Computed values

* delafossite CuInO2 (R-3m), (10-10) surface, 4.8 Å film: PBE average nearest-neighbor distance 1.895 Å
* Sb4Se3Te3 (C2/m), (010) surface, 4.1 Å film: PBEsol average nearest-neighbor distance 2.643 Å, slab thickness d between the centres of the outermost atoms 3.995 Å, smallest interatomic separation 2.547 Å
* (010)-oriented orthorhombic TiNbO4 surface (Cmmm), t_film = 13.5 Å: PBEsol average nearest-neighbor distance 1.943 Å, slab thickness d between the centres of the outermost atoms 12.83 Å, smallest interatomic separation 1.816 Å
* FeCoB2 (Pmn21), (100) surface, 9.0 Å film: PBEsol average nearest-neighbor distance 1.926 Å, slab thickness d between the centres of the outermost atoms 7.414 Å, smallest interatomic separation 1.791 Å
* NbMnGe4, thin (100)-oriented layer, approximately 8 Å in thickness, {001}-oriented in the parent tetragonal frame, lead in place of the outermost germanium: PBE average nearest-neighbor distance 2.746 Å, vertical distance between the top and bottom atoms 8.384 Å, nearest-neighbour separation between a substitutional atom and the host film 3.117 Å
* rock-salt RbF (Fm-3m), (001) surface, 14.4 Å film: PBE average nearest-neighbor distance 2.840 Å, slab thickness d between the centres of the outermost atoms 11.49 Å, smallest interatomic separation 2.819 Å
* (11-20)-oriented δ-iron selenide surface, t_film = 3.8 Å: PBE average nearest-neighbor distance 2.518 Å, slab thickness d between the centres of the outermost atoms 2.828 Å, smallest interatomic separation 2.517 Å
* Sn2SiGeSe6S2, atomically thin sheet: PBE average nearest-neighbor distance 2.513 Å, vertical distance between the top and bottom atoms 3.116 Å, a 7.360 Å, lattice parameter b 12.78 Å, Se–neighbour distance averaged over the 3 closest atoms 2.626 Å, S–neighbour distance averaged over the 3 closest atoms 2.550 Å
* magnesium telluride, thin (11-20)-oriented layer, roughly 9 Å in thickness, outermost Te sites occupied by Se: PBEsol average nearest-neighbor distance 2.584 Å, vertical distance between the top and bottom atoms 6.586 Å, nearest-neighbour separation between a substitutional atom and the host film 2.509 Å
* V2MoReS8, sheet: PBE average nearest-neighbor distance 2.361 Å, vertical distance between the top and bottom atoms 3.049 Å, a 6.319 Å, lattice parameter b 10.99 Å, Mo–neighbour distance averaged over the 6 closest atoms 2.399 Å, V–neighbour distance averaged over the 6 closest atoms 2.356 Å
* (101)-oriented tetragonal silver(II) oxide surface (P42/mmc), t_film = 5.6 Å: PBEsol average nearest-neighbor distance 2.033 Å, slab thickness d between the centres of the outermost atoms 3.876 Å, smallest interatomic separation 2.024 Å
* NbTaC (P3m1), (11-20) surface, 4.7 Å film: PBE average nearest-neighbor distance 2.105 Å, slab thickness d between the centres of the outermost atoms 2.998 Å, smallest interatomic separation 2.071 Å
* monoclinic Hf3TiS8 (P2/m), atomically thin sheet, 1L: r2SCAN+D3(BJ) average nearest-neighbor distance 2.483 Å, vertical distance between the top and bottom atoms 2.901 Å, a 6.190 Å, lattice parameter b 7.162 Å
* Sc2In2AlN5 (Imm2), (010) surface, 9.1 Å film: PBE average nearest-neighbor distance 2.179 Å, slab thickness d between the centres of the outermost atoms 7.001 Å, smallest interatomic separation 2.028 Å
* CaMgGe2Si2 (R3m), (11-20) surface, 7.7 Å film: PBEsol average nearest-neighbor distance 2.550 Å, slab thickness d between the centres of the outermost atoms 6.921 Å, smallest interatomic separation 2.316 Å
* (110)-oriented cubic CoCuAl surface (F-43m), t_film = 5.8 Å: PBEsol (remark: doubtful) average nearest-neighbor distance 2.333 Å, slab thickness d between the centres of the outermost atoms 4.560 Å, smallest interatomic separation 2.241 Å
* (11-20)-oriented rhombohedral NaSbTe2 surface (R-3m), t_film = 10.9 Å: PBEsol average nearest-neighbor distance 2.996 Å, slab thickness d between the centres of the outermost atoms 8.706 Å, smallest interatomic separation 2.865 Å
* B2NP (R3m), (11-20) surface, 4.3 Å film: PBEsol average nearest-neighbor distance 1.609 Å, slab thickness d between the centres of the outermost atoms 3.597 Å, smallest interatomic separation 1.445 Å
* (110)-oriented fluorite-type Al2Cu surface, t_film = 4.1 Å: PBE average nearest-neighbor distance 2.492 Å, slab thickness d between the centres of the outermost atoms 2.136 Å, smallest interatomic separation 2.492 Å
* monoclinic TiPtSe2Te2 (Pm), atomically thin sheet, layer count 2: r2SCAN+D3(BJ) average nearest-neighbor distance 2.569 Å, vertical distance between the top and bottom atoms 9.836 Å, mean interlayer spacing ⟨d⟩ 6.358 Å
* Fe3Ni2 (C2/m), (100) surface, 5.8 Å film: PBE average nearest-neighbor distance 2.368 Å, slab thickness d between the centres of the outermost atoms 4.400 Å, smallest interatomic separation 2.315 Å
* (11-20)-oriented rhombohedral potassium chromium disulfide surface (R-3m), t_film = 7.2 Å: PBEsol average nearest-neighbor distance 2.497 Å, slab thickness d between the centres of the outermost atoms 6.360 Å, smallest interatomic separation 2.245 Å
* (10-10)-oriented hexagonal YLiSi surface (P-62m), t_film = 18.0 Å: PBEsol average nearest-neighbor distance 2.743 Å, slab thickness d between the centres of the outermost atoms 16.83 Å, smallest interatomic separation 2.629 Å
* O1-cobalt dioxide (P-3m1), atomically thin sheet, layer count 3: PBE+D3(BJ) average nearest-neighbor distance 1.877 Å, vertical distance between the top and bottom atoms 10.75 Å, mean interlayer spacing ⟨d⟩ 4.433 Å
* La2Pd4CdPb (P-3m1), (10-10) surface, 12.1 Å film: PBEsol average nearest-neighbor distance 2.786 Å, slab thickness d between the centres of the outermost atoms 10.25 Å, smallest interatomic separation 2.669 Å
* ZrTaIr2Si2 (Pmn21), (100) surface, 3.9 Å film: PBE average nearest-neighbor distance 2.501 Å, slab thickness d between the centres of the outermost atoms 2.658 Å, smallest interatomic separation 2.378 Å
* silver, thin (001)-oriented layer, roughly 10 Å in thickness, outermost Ag sites occupied by Ni: PBE average nearest-neighbor distance 2.703 Å, vertical distance between the top and bottom atoms 7.435 Å, nearest-neighbour separation between a substitutional atom and the host film 2.646 Å
* (100)-oriented FeB-type titanium monosilicide surface, t_film = 6.5 Å: PBEsol average nearest-neighbor distance 2.427 Å, slab thickness d between the centres of the outermost atoms 4.801 Å, smallest interatomic separation 2.364 Å
* (100)-oriented tetragonal hafnium oxide surface (P42/nmc), t_film = 3.6 Å: PBE average nearest-neighbor distance 1.989 Å, slab thickness d between the centres of the outermost atoms 1.883 Å, smallest interatomic separation 1.989 Å
* Zn4S3Se (P3m1), (11-20) surface, 3.8 Å film: r2SCAN average nearest-neighbor distance 2.262 Å, slab thickness d between the centres of the outermost atoms 2.512 Å, smallest interatomic separation 2.243 Å
* (010)-oriented distorted 1T-niobium ditelluride surface, t_film = 3.6 Å: PBEsol average nearest-neighbor distance 2.666 Å, slab thickness d between the centres of the outermost atoms 2.714 Å, smallest interatomic separation 2.666 Å
* Ge5Si3C2 (R3m), (11-20) surface, 5.4 Å film: PBEsol average nearest-neighbor distance 2.105 Å, slab thickness d between the centres of the outermost atoms 4.849 Å, smallest interatomic separation 1.508 Å